DFT results

ZnPdNi3Co3 (P4mm), -0.5% biaxial strain parallel to (110) by DFT (PBEsol) => total magnetic moment per atom 0.87 μB per atom
WHfO5 (C2), +3.6% biaxial strain parallel to (100) by SCAN => CBM effective mass 2.25 m_0
InGaAl2P4 (R3m), +1.5% uniaxial strain along [0001], other dimensions held by DFT-LDA => calculated band-gap energy 1.06 eV
wurtzite tin carbide by PET-OMAD-S (machine-learned potential) => volume per atom 15.9 Å³/atom
Li4Ti2SiGeO10 (P-4m2) by SevenNet-l3i5 (machine-learned potential) => formation energy from the elements -2.52 eV per atom
Hf2Sr3O7 (I4/mmm), at the lattice parameters of Sr3Ti2O7 by RPBE => CBM effective mass 0.45 m_0
TiSn2S6 (P-3m1) by PBE+D3(BJ) => volume per atom 21.1 Å³/atom
orthorhombic germanium monosulfide (Pnma), +3% biaxial strain parallel to (100) by PBE0@PBE => calculated band-gap energy 2.53 eV [lab value: unstrained GeS (Pnma): band gap = 1.6 eV]
SnSi2Ge3 (Imm2), -1% uniaxial strain along [001] by optB88-vdW => volume per atom 24.4 Å³/atom
Bi2SbAsSe3Te3, freestanding sheet by DFT (PBEsol) => calculated Eg^dir 0.944 eV
GeSn2N4 (P21/m), +3.6% shear strain between [100] and [010] by r2SCAN+D3(BJ) (remark: doubtful) => hole effective mass mh* harmonically averaged over directions 6.562 m_0
In2ScYN4 (R-3m), -4.5% uniaxial deformation along [11-20], cell otherwise fixed by DFT-LDA => calculated band-gap energy 1.39 eV